compound & space group & case & functional & remark & result \\
\hline
(11-20) AgF2H surface & R-3m & film 5.5 angstroms in thickness & HSE06@PBE & - & electron affinity χ 3.5 eV \\
ordered RbPt2Se1.5S1.5 & P1 & - & LAK & doubtful: it includes the strain energy of another functional's geometry & ΔH_mix relative to RbPt2Se3 (R-3m) and RbPt2S3 (R-3m) 3.872 meV atom⁻¹ \\
Ni5GaBi & P4/mmm & tin dopant on a bismuth site, substitution level 1/4 & vdW-DF2 & doubtful: it includes the strain energy of another functional's geometry & substitution energy -0.7 eV \\
CaSnO3 & R-3 & Ag substituting for Ca, 1 in 8 & AM05 & doubtful: it includes the strain energy of another functional's geometry & substitution energy 7.1 eV \\
BaAu3Si & I4mm & neutral interstitial carbon atom, simulation box of 25 atoms & r2SCAN+SOC & - & density of states N(E) averaged over approximately EF ± 0.4 eV 0.388 states/eV per atom \\
(111) Mn2Rh6B surface & Fm-3m & film 8.9 angstroms in thickness & PBEsol & - & surface energy σ 2.3 J m⁻² \\
Mg2CdTe3 & Cc & - & PBEsol & - & formation enthalpy -0.7 eV per atom \\
C15 TiCo2 & - & niobium dopant on a titanium site, substitution level 1/8 & r2SCAN & - & substitution energy 0.5 eV \\